[WC] FeNi2W (P4/mmm, #123) (remark: doubtful: it includes the strain energy of another functional's geometry): enthalpy of mixing ΔH_mix from the Pm-3m end members Fe3W and Ni3W = -120.5 meV per atom
[MACE-MPA-0 (machine-learned potential)] Fe2NiW (P4/mmm): enthalpy of mixing ΔH_mix from the Pm-3m end members Fe3W and Ni3W = -77.79 meV per atom